Relaxed structures from a DFT study of the P vacancy at the P core of the perfect 60° dislocation in InP (F-43m)

They can include metastable forms and reference structures, such as a clean host or a free molecule. Learned potentials proposed many of the starting structures, and made any amorphous part.

The defect in the dipole's cell (In288P287, charge +3), relaxed in r2SCAN:
575
Lattice="19.6787 -20.5315 -0.9592 23.5939 20.5315 0.4259 0 0 16.707" pbc="T T T"
P 25.751 -0.469 -0.319
P 23.935 -3.845 -0.042
In 11.987 -3.214 0.029
In 19.084 -2.978 -0.045
In 26.349 -2.985 -0.037
P 21.716 -7.256 0.131
In 24.123 -6.406 0.106
P 16.731 -3.878 0.055
P 31.577 -3.562 0.105
P 21.512 -17.531 0.205
In 23.958 -16.646 0.208
P 24.13 -14.084 0.228
P 26.64 -10.662 0.208
In 21.781 -9.819 0.204
In 29.072 -9.79 0.24
P 29.09 -7.181 0.155
In 16.925 -6.432 0.204
In 31.519 -6.216 0.207
In 16.806 -16.695 0.262
P 16.953 -14.141 0.329
In 19.343 -13.248 0.257
In 26.569 -13.244 0.251
P 19.382 -10.688 0.255
In 14.633 -9.903 0.393
P 14.581 -7.365 0.397
In 34.209 -2.887 0.413
P 12.24 -10.714 0.535
In 9.825 -6.575 0.607
P 42.156 -0.469 0.579
In 37.48 0.434 0.612
P 7.42 -7.306 0.735
P 9.759 -4.047 0.734
P 35.006 -0.411 0.692
P 37.999 2.957 0.764
In 5.355 -2.917 0.909
In 33.442 4.064 0.938
In 35.85 7.294 0.886
P 33.434 6.572 0.997
P 6.122 -0.438 1.062
In 1.329 0.467 1.107
P 31.084 3.185 1.071
In 31.016 10.697 1.09
P 9.187 2.903 1.2
In 28.657 7.359 1.172
P 28.621 9.888 1.198
In 8.663 0.365 1.269
P 11.762 6.276 1.308
P 26.308 6.428 1.308
P 14.204 9.833 1.28
P 21.481 9.812 1.349
In 16.645 10.68 1.34
In 23.88 10.693 1.307
P 16.726 13.26 1.336
P 23.951 13.25 1.34
In 26.341 14.155 1.286
In 11.72 3.658 1.36
In 26.444 3.883 1.366
P 19.104 6.387 1.404
In 14.182 7.228 1.352
In 21.515 7.252 1.383
In 19.174 14.096 1.37
P 19.408 16.657 1.433
P 26.552 16.708 1.378
In 21.865 17.545 1.434
P 16.835 2.957 1.495
P 24.1 2.963 1.486
In 19.264 3.828 1.505
P 14.798 -0.547 1.561
P 29.312 -0.416 1.733
In 17.234 0.416 1.652
In 24.526 0.434 1.737
P 22.155 -0.46 1.76
In 22.678 -2.985 2.023
In 31.418 0.862 2.03
P 20.291 -3.85 2.061
P 27.679 -3.798 2.088
In 15.502 -3.028 2.103
In 30.122 -2.888 2.132
P 25.375 -7.241 2.207
In 20.501 -6.406 2.214
In 27.798 -6.375 2.227
P 17.938 -17.577 2.341
In 20.35 -16.66 2.299
P 20.522 -14.102 2.341
In 22.935 -13.229 2.318
P 22.992 -10.664 2.295
P 30.274 -10.709 2.344
In 18.197 -9.833 2.347
In 25.412 -9.815 2.29
P 18.119 -7.278 2.292
P 32.731 -7.154 2.319
P 13.156 -3.899 2.269
In 15.807 -13.262 2.427
In 13.344 -6.485 2.436
P 15.821 -10.721 2.465
In 35.206 -6.382 2.462
P 35.398 -3.806 2.508
In 11.037 -9.885 2.625
In 37.918 -2.99 2.567
P 10.991 -7.355 2.695
P 38.578 -0.485 2.694
In 41.033 0.424 2.675
In 6.304 -6.398 2.839
In 34.048 0.682 2.819
P 6.461 -3.856 2.949
In 8.828 -2.959 2.866
In 36.944 3.918 2.865
P 34.551 3.166 3.004
P 37.008 6.447 2.958
P 9.978 -0.704 3.148
In 32.253 7.383 3.098
P 2.517 -0.428 3.167
In 5.002 0.454 3.182
P 5.487 2.995 3.241
In 29.911 4.055 3.17
P 29.864 6.566 3.247
P 32.214 9.903 3.164
In 7.982 3.808 3.301
P 8.098 6.386 3.301
In 27.45 10.743 3.298
In 10.548 7.215 3.376
In 25.113 7.288 3.399
P 17.856 9.808 3.433
P 25.073 9.84 3.386
In 20.28 10.668 3.438
In 13.002 10.759 3.353
P 27.505 13.287 3.354
In 22.783 14.114 3.437
P 13.076 2.842 3.502
P 27.64 3.017 3.46
P 15.434 6.37 3.46
P 22.731 6.399 3.472
In 17.873 7.236 3.485
P 20.366 13.232 3.453
P 23.026 16.671 3.51
In 25.445 17.596 3.481
P 20.506 2.969 3.609
In 15.557 3.802 3.563
In 22.894 3.846 3.562
In 13.847 0.424 3.673
P 18.497 -0.455 3.786
In 20.897 0.431 3.801
In 28.072 0.506 3.783
P 25.751 -0.465 3.859
P 23.934 -3.841 4.136
In 19.055 -2.971 4.114
In 26.349 -2.981 4.14
P 16.7 -3.884 4.199
P 21.717 -7.253 4.308
P 29.091 -7.184 4.333
In 24.124 -6.402 4.282
P 31.576 -3.563 4.281
P 21.522 -17.534 4.377
In 16.805 -16.694 4.436
In 23.971 -16.661 4.37
P 24.137 -14.095 4.402
In 26.578 -13.258 4.428
In 19.342 -13.243 4.431
P 19.383 -10.684 4.432
P 26.643 -10.673 4.385
In 21.781 -9.815 4.379
In 29.073 -9.794 4.42
In 16.909 -6.44 4.371
In 31.519 -6.217 4.384
P 16.954 -14.141 4.501
In 14.616 -9.859 4.538
P 14.539 -7.311 4.52
In 12.088 -3.543 4.503
In 34.207 -2.888 4.587
P 12.232 -10.694 4.693
P 42.185 -0.469 4.747
In 9.794 -6.58 4.813
In 37.474 0.435 4.784
P 7.396 -7.308 4.922
P 35.002 -0.411 4.866
P 37.998 2.957 4.938
P 9.726 -4.046 4.957
In 5.405 -2.918 5.056
In 33.443 4.071 5.112
In 35.849 7.311 5.053
In 8.788 0.304 5.167
P 31.085 3.188 5.245
P 33.434 6.58 5.169
P 6.208 -0.452 5.25
In 1.373 0.459 5.261
In 28.655 7.36 5.348
In 31.012 10.695 5.269
P 9.223 2.869 5.381
P 28.617 9.888 5.375
In 26.441 3.883 5.542
P 11.769 6.281 5.477
P 26.306 6.428 5.484
In 14.187 7.232 5.538
P 14.208 9.836 5.455
P 21.487 9.817 5.524
In 16.648 10.683 5.517
In 23.887 10.698 5.48
P 16.73 13.262 5.511
P 23.964 13.255 5.513
In 19.178 14.098 5.544
In 26.357 14.161 5.455
P 26.591 16.712 5.543
In 11.746 3.666 5.57
P 19.111 6.395 5.582
In 21.521 7.258 5.558
P 19.416 16.659 5.607
In 21.877 17.547 5.605
P 16.848 2.963 5.674
P 24.097 2.963 5.663
In 19.27 3.838 5.681
P 14.884 -0.546 5.821
P 22.133 -0.458 5.926
P 29.315 -0.414 5.907
In 17.284 0.428 5.857
In 24.51 0.432 5.908
P 20.27 -3.844 6.223
In 22.661 -2.982 6.192
In 31.42 0.865 6.206
P 27.68 -3.796 6.263
In 15.534 -3.046 6.284
In 30.123 -2.887 6.308
P 25.376 -7.239 6.381
In 20.491 -6.4 6.383
In 27.799 -6.373 6.403
P 17.939 -17.579 6.511
In 20.349 -16.658 6.464
P 20.521 -14.1 6.512
In 22.933 -13.227 6.483
P 22.992 -10.663 6.467
P 30.275 -10.719 6.522
In 18.19 -9.829 6.52
In 25.412 -9.812 6.46
P 18.108 -7.273 6.462
P 32.73 -7.157 6.495
In 15.803 -13.251 6.59
P 15.809 -10.708 6.608
In 35.204 -6.383 6.636
P 13.26 -4.024 6.644
In 13.376 -6.571 6.661
P 35.395 -3.807 6.681
In 37.913 -2.991 6.735
In 11.034 -9.906 6.8
In 41.028 0.424 6.828
P 10.999 -7.384 6.868
P 38.575 -0.485 6.861
In 6.276 -6.432 7.04
In 34.051 0.684 6.995
In 36.944 3.922 7.037
P 37.006 6.452 7.124
P 6.382 -3.892 7.151
In 8.762 -3.113 7.151
P 34.552 3.168 7.177
P 2.538 -0.43 7.337
In 5.034 0.449 7.338
In 29.909 4.05 7.345
In 32.25 7.375 7.273
P 32.209 9.892 7.341
P 5.486 2.99 7.417
P 29.86 6.56 7.423
P 9.584 -0.689 7.474
In 7.984 3.771 7.459
P 8.105 6.36 7.477
In 27.44 10.729 7.478
In 13.002 10.755 7.529
P 27.479 13.27 7.537
P 27.637 3.014 7.635
P 15.453 6.389 7.637
P 22.728 6.397 7.649
In 10.554 7.2 7.554
In 25.109 7.283 7.576
P 17.864 9.821 7.61
P 25.064 9.833 7.563
In 20.287 10.676 7.613
P 20.372 13.239 7.628
In 22.79 14.118 7.608
In 25.465 17.595 7.642
P 13.139 2.877 7.653
In 15.563 3.817 7.736
In 22.892 3.846 7.74
In 17.881 7.252 7.662
P 23.04 16.674 7.679
In 13.583 0.332 7.834
P 20.504 2.971 7.788
P 18.506 -0.452 7.995
P 25.747 -0.467 8.027
In 20.901 0.433 7.987
In 28.069 0.503 7.955
P 23.929 -3.842 8.303
In 19.065 -2.971 8.298
In 26.344 -2.983 8.312
P 16.716 -3.876 8.403
P 21.513 -17.531 8.544
In 23.958 -16.644 8.533
P 21.711 -7.253 8.476
P 29.091 -7.182 8.508
In 24.119 -6.403 8.454
P 31.577 -3.562 8.457
In 16.805 -16.695 8.605
P 24.131 -14.082 8.57
In 19.341 -13.246 8.605
In 26.572 -13.248 8.584
P 19.379 -10.686 8.602
P 26.641 -10.665 8.554
In 21.778 -9.816 8.551
In 29.073 -9.791 8.592
In 16.92 -6.429 8.556
In 31.519 -6.216 8.56
P 11.459 -0.705 8.644
P 16.951 -14.14 8.666
In 14.633 -9.914 8.72
P 14.583 -7.381 8.717
In 12.054 -3.153 8.736
In 34.21 -2.887 8.763
P 12.236 -10.716 8.866
P 42.156 -0.469 8.907
In 9.808 -6.63 8.99
P 35.007 -0.411 9.041
In 37.481 0.435 8.958
P 7.4 -7.337 9.104
P 37.998 2.959 9.111
P 9.795 -4.133 9.172
In 35.848 7.293 9.229
In 5.36 -2.936 9.268
In 33.441 4.062 9.287
P 33.432 6.569 9.344
In 1.329 0.467 9.397
P 31.084 3.179 9.419
In 31.004 10.674 9.448
P 6.096 -0.454 9.493
In 28.651 7.348 9.526
In 8.615 0.407 9.564
P 9.219 2.909 9.59
P 14.206 9.835 9.633
P 28.609 9.874 9.554
In 26.339 14.15 9.639
In 11.782 3.631 9.709
In 26.441 3.879 9.719
P 11.771 6.263 9.658
P 26.302 6.423 9.66
In 14.185 7.229 9.707
In 21.518 7.256 9.736
P 21.482 9.815 9.701
In 16.646 10.682 9.692
In 23.88 10.693 9.659
P 23.949 13.25 9.693
P 16.727 13.262 9.687
In 19.175 14.097 9.717
P 26.553 16.702 9.732
P 24.097 2.961 9.839
P 19.109 6.394 9.759
P 19.406 16.658 9.777
In 21.864 17.545 9.764
P 16.846 2.963 9.851
In 19.264 3.836 9.86
P 14.882 -0.535 10.019
P 22.15 -0.46 10.102
P 29.31 -0.417 10.082
In 17.255 0.422 10.059
In 24.521 0.432 10.083
P 20.289 -3.849 10.4
P 27.676 -3.798 10.437
In 22.674 -2.984 10.369
In 31.42 0.855 10.378
In 15.533 -3.008 10.484
In 30.12 -2.889 10.483
In 20.348 -16.663 10.64
P 22.988 -10.662 10.642
In 25.409 -9.813 10.635
P 18.119 -7.281 10.64
P 25.372 -7.239 10.555
In 20.499 -6.404 10.562
In 27.796 -6.375 10.578
P 17.935 -17.575 10.687
P 20.519 -14.103 10.689
In 22.931 -13.227 10.661
P 30.274 -10.712 10.696
In 18.195 -9.836 10.696
P 32.731 -7.154 10.672
P 13.283 -4.078 10.728
In 15.809 -13.277 10.77
P 15.824 -10.74 10.794
In 13.375 -6.603 10.808
In 35.206 -6.382 10.813
P 35.398 -3.805 10.859
In 37.918 -2.99 10.913
In 11.039 -9.945 10.978
P 11.006 -7.43 11.048
P 38.579 -0.484 11.039
In 41.034 0.425 11.009
In 6.272 -6.455 11.21
In 34.051 0.679 11.171
In 36.943 3.914 11.215
P 6.379 -3.913 11.338
In 8.779 -3.198 11.311
P 37.006 6.443 11.303
P 34.55 3.163 11.354
P 2.411 -0.424 11.503
In 4.838 0.502 11.486
In 29.908 4.039 11.521
In 32.248 7.358 11.45
P 32.208 9.872 11.517
P 5.456 3.013 11.585
In 7.95 3.84 11.637
P 8.09 6.408 11.648
P 29.857 6.548 11.599
In 10.552 7.21 11.718
P 25.059 9.829 11.741
In 27.435 10.721 11.655
In 13.002 10.759 11.705
P 27.472 13.261 11.715
P 9.565 -0.768 11.843
P 27.635 3.008 11.812
P 15.441 6.376 11.813
P 22.727 6.397 11.826
In 17.872 7.243 11.837
In 25.108 7.28 11.753
P 17.855 9.813 11.786
In 20.278 10.668 11.79
P 20.356 13.232 11.805
In 22.77 14.11 11.786
In 25.401 17.59 11.812
P 13.113 2.848 11.852
In 15.555 3.803 11.91
In 22.894 3.847 11.916
P 22.993 16.667 11.853
P 20.509 2.971 11.964
In 13.674 0.343 12.081
In 28.07 0.499 12.134
P 18.547 -0.454 12.162
P 25.747 -0.469 12.208
In 20.928 0.436 12.164
P 23.931 -3.844 12.485
In 19.088 -2.972 12.474
In 26.346 -2.985 12.492
In 24.121 -6.406 12.633
P 16.747 -3.889 12.565
P 31.577 -3.562 12.634
P 21.506 -17.53 12.728
In 23.95 -16.643 12.72
P 26.638 -10.658 12.735
In 21.778 -9.818 12.732
P 21.714 -7.255 12.658
P 29.09 -7.182 12.685
In 16.925 -6.442 12.729
In 31.519 -6.216 12.737
In 16.807 -16.698 12.79
P 24.128 -14.08 12.752
In 19.341 -13.248 12.785
In 26.566 -13.239 12.774
P 19.379 -10.688 12.785
In 29.073 -9.791 12.769
P 16.951 -14.143 12.857
In 14.639 -9.932 12.893
P 14.591 -7.403 12.872
In 12.123 -3.44 12.852
In 34.211 -2.888 12.941
P 11.524 -0.93 12.898
P 12.24 -10.727 13.054
P 42.146 -0.469 13.101
In 37.483 0.434 13.137
In 9.802 -6.699 13.163
P 35.008 -0.411 13.219
P 7.387 -7.364 13.277
P 9.797 -4.204 13.345
P 37.998 2.957 13.292
In 5.293 -2.936 13.406
In 35.85 7.284 13.411
In 33.441 4.058 13.467
P 33.432 6.566 13.525
P 5.888 -0.419 13.597
In 1.315 0.47 13.618
P 31.083 3.179 13.599
In 30.998 10.649 13.621
In 8.293 0.474 13.67
P 9.149 2.915 13.736
In 28.647 7.337 13.701
P 28.601 9.862 13.729
P 11.754 6.272 13.829
P 26.298 6.416 13.838
P 14.202 9.832 13.809
In 23.876 10.69 13.835
In 26.325 14.147 13.81
In 11.727 3.65 13.873
In 26.439 3.873 13.896
P 19.109 6.397 13.934
In 14.178 7.225 13.88
In 21.518 7.256 13.912
P 21.478 9.814 13.878
In 16.643 10.679 13.869
P 23.937 13.246 13.867
P 16.724 13.259 13.865
In 19.171 14.095 13.898
P 26.5 16.701 13.894
P 16.852 2.966 14.026
P 24.095 2.957 14.017
In 19.27 3.841 14.033
P 19.402 16.657 13.961
In 21.859 17.545 13.958
P 14.969 -0.535 14.196
In 17.326 0.436 14.218
P 22.15 -0.462 14.29
P 29.313 -0.418 14.261
In 24.522 0.428 14.266
P 20.289 -3.851 14.587
P 27.678 -3.798 14.616
In 15.584 -3.02 14.638
In 22.675 -2.987 14.553
In 31.422 0.855 14.557
P 25.374 -7.238 14.735
In 20.499 -6.406 14.743
In 30.122 -2.889 14.661
In 20.349 -16.661 14.828
In 22.932 -13.228 14.844
P 22.99 -10.663 14.823
In 25.409 -9.811 14.817
P 18.116 -7.28 14.823
P 32.729 -7.156 14.85
In 27.797 -6.374 14.756
P 17.937 -17.578 14.871
P 20.52 -14.103 14.869
P 30.273 -10.715 14.875
In 18.192 -9.836 14.879
P 13.374 -4.162 14.892
In 15.807 -13.262 14.958
P 15.814 -10.72 14.992
In 13.407 -6.678 14.988
In 35.204 -6.384 14.992
P 35.395 -3.807 15.038
In 37.914 -2.991 15.096
In 11.038 -9.948 15.165
P 11.018 -7.432 15.235
P 11.405 -0.893 15.238
P 38.574 -0.486 15.223
In 41.027 0.424 15.202
In 34.053 0.68 15.349
In 6.251 -6.473 15.373
In 8.641 -3.191 15.378
In 36.944 3.915 15.396
P 6.278 -3.933 15.479
P 34.551 3.164 15.534
P 37.007 6.445 15.488
In 32.248 7.36 15.63
P 9.295 -0.705 15.682
P 2.441 -0.424 15.711
In 4.884 0.494 15.747
In 29.908 4.043 15.7
P 32.207 9.876 15.697
P 5.453 3.013 15.773
In 7.944 3.824 15.824
P 8.088 6.398 15.832
P 29.857 6.552 15.778
In 27.429 10.712 15.83
In 10.545 7.206 15.902
In 25.105 7.276 15.931
P 25.054 9.824 15.918
In 13.001 10.756 15.882
P 27.454 13.25 15.886
P 13.098 2.922 16.018
P 27.636 3.01 15.99
P 15.443 6.386 15.987
P 22.724 6.393 16.004
In 17.876 7.247 16.013
P 17.857 9.816 15.964
In 20.281 10.67 15.969
P 20.361 13.234 15.984
In 22.777 14.113 15.968
P 23.008 16.669 16.041
In 25.422 17.592 16.013
In 13.574 0.422 16.094
P 20.505 2.967 16.141
In 15.566 3.818 16.084
In 22.892 3.843 16.094
P 18.537 -0.461 16.347
In 28.072 0.501 16.313
In 20.924 0.434 16.351
